{"compound": "Cu3Si2", "space_group": "R-3m", "method": "GGA-PBEsol", "remark": "without LO-TO splitting", "highest zone-center phonon frequency [cm-1]": 342}